Simulation summary

transition-state theory on ωB97M-V//r2SCAN+rVV10 predicts that the reaction OH* + aniline → NHPh* + H2O on hydroxylated (-111) surface of monoclinic HfO2 with terminal and bridging OH coverages of 2.3 and 2.3 nm⁻², respectively (10 Pa gas pressure, 1.31 nm² cell) (remark: not checked against measurements; with estimated vibrations) has an Arrhenius activation energy for desorption of the gaseous product at 250 °C of 1.00 eV and a log10 of the desorption rate constant of the gaseous product in s⁻¹ at 250 °C of 6.9. r2SCAN on r2SCAN+rVV10 geometries gives a C atom (in C6H7; bonded to 3 C, and to Si of the surface) of reacted Pt(MeCp)Me3 (split into C8H13Pt (on Si) and CH3 (on Si)) on unpassivated silicon (100) in the p(2×2) tilted-dimer structure (adsorbate coverage of 0.85 per nm²) (remark: other products may be lower) a ground-state QTAIM charge of C of -0.48 e, a Bader charge of C with the core hole (hole charge included) of -1.35 e and a Bader electron gain ΔN of the adsorbate in response to core ionization (overestimates the transferred charge) of 0.31.